DFT results

- low-density amorphous structure of InGaZnO4 at 5.53 grams per cubic centimetre, O atom (bonded to 3 In and 1 Ga; 2.75 Å from the defect) at an O vacancy holding one H (charge +1; as H on metal; the missing O was bonded to 2 In, 1 Ga and 1 Zn; nearest metals Ga at 1.8 Å, In at 2.2 Å, In at 2.6 Å, Zn at 3.6 Å and Zn at 3.7 Å): HSE06 on r2SCAN geometries (remark: such values missed their lab check; a learned potential made the glass; includes a lasting rearrangement of the glass) quadrupole coupling C_Q of ¹⁷O -2.70 MHz